When EuIn₂As₂ in P6₃/mmc (+2% uniaxial strain parallel to [11̄00]) is calculated with MACE-MPA-0 (machine-learned potential), the total energy per atom referenced to zero strain is 2.182 meV per atom and the uniaxial normal stress (compression negative) is 1.223 GPa.